Calculated properties

Crystal  Symmetry  System  Functional  Remark  Result
beta-Si3N4  P63/m  C on Si's site next to Ti on Si's site, charge -1, spin 1/2, about Cs symmetry, nucleus: Si with 4 N at 1.71 to 1.73 Å, 3.15 Å from the atom with the most spin  HSE06  the isotropic part lacks core polarization  eigenvalue of A(²⁹Si) closest to zero -6.54 MHz; intermediate-magnitude principal value of the ²⁹Si hyperfine tensor -7.13 MHz; silicon-29 hyperfine interaction along the principal axis of strongest coupling -9.11 MHz
AlN  -  point defect Ru(Al), charge +2, spin 1/2, about Cs symmetry, nucleus: N with 1 Ru at 1.89 Å and 3 Al at 1.95 to 1.97 Å, 1.89 Å from the atom with the most spin, mean of 2 alike  r²SCAN on HSE06 geometries  -  e²Qq/h (¹⁴N) 2.32 MHz; net spin within the atom's Voronoi cell 0.043 electrons
fluorinated α-Al2O3(0001), with 15.3 bridging F per nm², then modified (O replaced by 2 F: 0.7 per nm²)  -  recoil ejection of F from the surface, kick along the outward normal to the F atom, which has 1 F-Al bond to the surface and is outermost, 1.37 nm² cell at 0 K  RPBE on r²SCAN geometries  not checked against measurements  vertical dissociation energy for removing a neutral fluorine atom at fixed geometry 6.80 eV
vacuum-separated Hf0.5Zr0.5O2 (101) slab containing 8 cation planes and constructed from the non-centrosymmetric orthorhombic structure (space group Pca2_1)  -  polar axis: c, ordering: alternate Hf and Zr planes, adsorbate loading per face: 3 HF per 37 Å²  r²SCAN+rVV10  not checked against measurements; it may have no barrier to the lower form; only metastable  cation layer 7–8 spacing change vs. bulk (layer 1 at the positive polar face) 0.9 %
bare monoclinic HfO2(-111)  -  N atom (bonded to 3 C, and to Hf of the surface) of intact adsorbed NMe3, coverage 0.76 per nm²  r²SCAN ΔSCF on r²SCAN+rVV10 geometries  its lab check passed, but had no case like this  BE(N 1s) relative to E_vac of the surface prior to adsorption (single-line experimental calibration) 405.53 eV
Co(CH2CHCH2)(CO)3 on Si-terminated CoSi2(111) with 8.1 Cl atoms per nm² preadsorbed  -  1.49 nm² of surface per periodic cell  rev-vdW-DF2  the surface itself rearranges  Bader charge on the adsorbate (net) 0.14 e; work function shift upon adsorption -0.30 eV; highest harmonic wavenumber of the adsorbate 3133 cm^-1
gaseous SbH2(OtBu)  -  name: (tert-butoxo)dihydridoantimony  G0W0@ωB97X-D3(BJ)//ωB97X-D3(BJ)  not checked against measurements  E_B of occupied level 14 (numbered from the HOMO, degenerate levels grouped) 22.4 eV; E_B of occupied level 15 (numbered from the HOMO, degenerate levels grouped) 24.8 eV; E_B of occupied level 16 (numbered from the HOMO, degenerate levels grouped) 30.0 eV
TS of the protolysis SiHClF2(g) + HF(g) → SiHF3(g) + HCl(g)  -  S = 0 pathway  ωB97X-D3(BJ)  -  r(Si–Cl) for the bond being broken 2.33 angstrom; MBO(Si–Cl) for the breaking bond 0.74; r(H–F) for the bond being broken 1.05 angstrom; MBO(H–F) for the breaking bond 0.60; d(Si–F) of the forming bond 1.88 angstrom; Mayer bond order of the forming Si-F bond 0.59
initially clean Al(100) surface with F at a coverage of 25.1 × 10¹⁴ cm⁻²  -  recoil ejection of F from the surface, T = 0 K, cell area A = 1.27 nm², outward recoil ⊥ surface, outermost F bound to 2 substrate Al atoms  r²SCAN+rVV10 on r²SCAN geometries  the same calculation in r2SCAN missed its lab check on differences between elements' cohesive energies  vertical dissociation energy for removing a neutral fluorine atom at fixed geometry 7.98 eV
bare TiN(100)  -  C atom (in C9H17N2Zr; bonded to 3 H and N; one of 4 alike) of the adsorbed product of the step ZrCp(NMe2)3 → Zr(C5H5)(NMe2)2* + NMe2*, coverage 0.86 per nm²  r²SCAN ΔSCF on r²SCAN+rVV10 geometries  not checked against measurements; the program warned about the relaxation's electronic state; the product may have lower forms; the hole is probably overscreened in this small cell  C 1s XPS chemical shift vs. C bonded to 3 H and N in gas-phase CpZr[N(CH3)2]3 (adsorbate-free surface work function added) -1.63 eV; final-state (screening) part of the C 1s shift (relative to C bonded to 3 H and N in gaseous ZrCp(NMe2)3, after adding the adsorbate-free surface's work function) -1.98 eV
reaction Zn(C2H5)2* → Zn(C2H5)* + C2H5* on Ru(0001) precovered with 3.1 Me-amd per nm²  -  1.59 nm² cell, Me-amd: N,N'-dimethylacetamidinate  harmonic transition-state theory on optB88-vdW//rev-vdW-DF2  the same calculation in rev-vdW-DF2 missed its lab check on clean surfaces' barriers; may be too fast, as any rise to the separated fragments isn't counted  base-10 logarithm of the forward reaction rate constant in s⁻¹ at 200 °C 10.3; base-10 logarithm of the forward reaction rate constant in s⁻¹ at 300 °C 10.6; base-10 logarithm of the forward reaction rate constant in s⁻¹ at 400 °C 10.7
AlTi2N  P63/mmc, hexagonal  vacancy-assisted Os migration, substitutional on the Al site, paired with V_Al  r²SCAN  -  Bader charge on Os at the saddle point -2.69 e; Os magnetic moment at the saddle point 0 Bohr magnetons; transition-state relaxation volume -3.0 Å^3; minimum Os-Ti distance at the transition state 2.51 angstrom; minimum Os-Al distance at the transition state 2.51 angstrom
a 6-layer stack of MoS2 in AbA BcB AbA BcB CaC BcB stacking  -  sites lettered from the bottom, anions in capitals  rev-vdW-DF2  not checked against measurements; this method probably binds layers somewhat too strongly  interlayer adhesion energy per interface 22.66 meV/Å²
amorphous 2:1:3 indium-gallium-zinc oxide  -  O atom (bonded to 2 In and 1 Zn; to 2 In and 2 Zn without the defect; 2.03 Å from the defect) at interstitial H (charge +1; as a hydroxyl; nearest metals Zn at 2.2 Å, Zn at 2.4 Å, Zn at 2.4 Å, Zn at 2.5 Å and Zn at 3.2 Å)  r²SCAN  such values missed their lab check; a learned potential made the glass; includes a lasting rearrangement of the glass  nuclear quadrupole coupling constant C_Q of ¹⁷O 4.26 MHz; asymmetry parameter of the nuclear quadrupole interaction 0.63
dissociation of adsorbed SiH2Cl2 into adsorbed SiHCl2 and H on F-covered, Si-terminated tetragonal WSi2(112) (14.5 F nm⁻²)  -  1.24 nm² of surface per periodic cell  harmonic transition-state theory on optB88-vdW//rev-vdW-DF2  the same calculation in rev-vdW-DF2 missed its lab check on clean surfaces' barriers; the layer has a lower arrangement that the search missed; the surface itself rearranges; counts from the reactant's rearranged layer; may include a further rebuilding of the surface  log10 of the reactive sticking coefficient at 300 °C, neglecting site blocking by the layer -12.7
monoclinic-phase HfO2(010) capacitor with Mo(110) electrodes and 5.6 excess O atoms per nm²  -  O atom (bonded to 1 Hf at 1.97 Å and 2 Mo at 2.03 to 2.09 Å; 3.4 Å from the defect's centre; 1.3 Å outside the electrode's outer plane) at Y on Hf's site (3.0 Å into the monoclinic HfO2(010) from the electrode's outer plane) in a stack  PBEsol ΔSCF on r²SCAN geometries  atoms' shifts narrowly missed their lab check; one small model of the interface; atoms move off their sites; the shift's zero is unsure by a few tenths of an eV  ΔE_B(O 1s) with respect to the mean E_B 3 to 5.5 Å from the metal in monoclinic HfO2(010) without the defect -0.11 eV; initial-state O 1s binding-energy shift with respect to the mean peak position 3–5.5 Å from the metal in monoclinic HfO2(010) without the defect 0.59 eV; screening part of the O 1s XPS chemical shift, measured from the mean line position 3–5.5 Å away from the metal in (010)-oriented monoclinic HfO2 with the defect absent -0.70 eV
reaction MoH2Cp2* → MoH2(cyclo[CCHCHCHCH])(Cp)* + H* on Mo(321) precovered with 1.8 (Cp) per nm²  -  1.67 nm² of surface per periodic cell  r²SCAN+rVV10//rev-vdW-DF2  the same calculation in rev-vdW-DF2 missed its lab check on clean surfaces' barriers; any barrier to entering the layer is left out  apparent activation barrier, referenced to the gas-phase reactant -3.26 eV
B on Si's site with added H near the interface of Si4O5N2 on Si(001)  -  7.7 Å into the Si from interface 1  HISS  one site in one model; one charge is only metastable; the same calculation in HSE06 missed its lab check  Fermi energy relative to the Si VBM at which charge states 0 and -1 are equally stable 1.65 eV
the Σ9 (221)[1-10] symmetric tilt grain boundary in fcc Cu  -  pulled along its normal at 0 K with the lateral lattice held, 40-site bicrystal 2.5 Å across at its narrowest with boundaries 12 Å apart, 450 eV cutoff  r²SCAN  not checked against measurements; a rearranged structure's, as it gave way in part first, so it may depend much on the loading steps; usually a few % past an instability  theoretical strength σ_th (maximum normal stress in tension) 13.9 GPa
Cu2O  Pn-3m  interstitial H, charge 0, D2d symmetry  PBEsol at r²SCAN's lattice  -  ⟨d(H–Cu)⟩ over 4 Cu neighbors of the defect H 1.817 angstrom
non-crystalline Ga-Zn oxide of metal composition Ga:Zn = 2:1  -  O atom (bonded to 3 Ga at 1.87 to 1.92 Å), non-defective cell, melt-quench realization 6  HSE06 on r²SCAN geometries  such values missed their lab check; a learned potential made the glass  nuclear quadrupole coupling constant C_Q of ¹⁷O 6.88 MHz
reactant complex of the gas-phase reaction MoO2(acac)2 + SiH3NHSiH3 → MoO(N(SiH3)2)(acac)2(OH)  -  singlet; second reactant: a molecular model of an imide bridge; surface modeled: silicon nitride; acac: acetylacetonate  ωB97X-D3(BJ)  -  d(H–N) for the bond broken by the reaction 1.02 angstrom; MBO of the H–N bond that breaks in the reaction 0.88; Mo-N internuclear distance for the bond formed in going from reactants to products 4.19 angstrom; Mayer bond order of the new Mo–N bond made by the reaction 0.00; H-O internuclear distance for the bond formed in going from reactants to products 1.98 angstrom; Mayer bond order of the new H–O bond made by the reaction 0.05
GaP  -  point defect S(P), charge +1, atom: Ga with 3 P at 2.34 Å and 1 S at 2.45 Å, 2.5 Å from the defect  HSE06 ΔSCF on r²SCAN geometries  such values missed their lab check, which had only other elements; one k-point can split like atoms by about 0.3 eV  Ga 2p XPS chemical shift relative to the defect-free host 0.71 eV
CoCp2 adsorbed on bare hexagonal La2O3(0001)  -  coverage 0.83 per nm², intact  r²SCAN+rVV10  not checked against measurements  adsorbate binding energy E_b (more negative = stronger binding) -0.78 eV